RbNbOCl4 [C2]; r²SCAN+rVV10; ΔE(VB1–VB2): 0.00 eV
ordered Hf₀.₅Zr₀.₅ [P-6m2]; r²SCAN; mean imaginary part of the interband dielectric function from 800 to 2500 nm: 37